[DFT-r2SCAN] LaPdCd2 (space group Cmcm): volume = 23.2 Å³ per atom
[DFT-r2SCAN] KInTe2 (space group I4/mcm): mass density = 4.82 g/cm³, energy above the convex hull of competing phases = -80 meV per atom, atomisation energy per atom = 2.84 eV/atom
[DFT-r2SCAN] LiGe2As3 (space group Imm2): mass density = 4.53 g/cm³, energy above the convex hull of competing phases = 40 meV per atom, atomisation energy per atom = 3.19 eV/atom, DOS(EF) = 0.03 per eV per atom
[DFT-r2SCAN] BaCo2Al9 (space group P6/mmm): volume = 17.7 Å³ per atom